At the LDA level, a sheet of GeBi2Te4 shows an electron affinity (EA) of 4.41 eV. At the HSE06 level, a freestanding sheet of Mo1 Se1 Te1 (remark: doubtful) shows an electron affinity (EA) of 4.14 eV. According to PBE, a sheet of MoSSe (+2% uniaxial strain in its plane, at right angles to a shortest lattice vector) (remark: doubtful) has an electron affinity (EA) of 4.41 eV. According to LDA, a freestanding sheet of Mo2 S3 Se1 (remark: doubtful) has an electron affinity (EA) of 4.27 eV. According to LDA, a sheet of In3GaTe2Se2 (+2% uniaxial strain in its plane, at right angles to a shortest lattice vector, other dimensions held) (remark: doubtful) has an electron affinity (EA) of 4.62 eV. At the SCAN level, a freestanding sheet of Mo1 S4 W1 (+1.5% uniaxial strain along the shortest lattice vector) shows an electron affinity (EA) of 4.41 eV. According to r2SCAN, a freestanding sheet of Ca1 Cl4 Zn1 (biaxially strained in plane by +0.75%) has an electron affinity (EA) of 3.66 eV. According to HSE06, a freestanding sheet of Sb3 Sc1 Se2 Te4 (+1.2% in-plane uniaxial strain perpendicular to the shortest lattice vector) (remark: doubtful) has an electron affinity (EA) of 3.98 eV. According to r2SCAN, a freestanding sheet of Al4 S2 Se1 Te1 (remark: doubtful) has an electron affinity (EA) of 3.78 eV. According to HSE06, a sheet of Sn3S5Se (remark: doubtful) has an electron affinity (EA) of 4.96 eV. At the HSE06 level, a sheet of AlOCl shows an electron affinity (EA) of 1.41 eV. According to PBEsol, a sheet of SbNbC2 (+2.4% uniaxial strain in its plane, at right angles to a shortest lattice vector, other dimensions held) (remark: doubtful) has an electron affinity (EA) of 5.03 eV.